orthorhombic Ag2BaGeS4(001) slab (I222, No. 23), 8.0 Å film; HLE17; calculated band gap E_g 2.49 eV [measured: bulk Ag2BaGeS4 (tetragonal, I-42m): band gap 2.12 eV]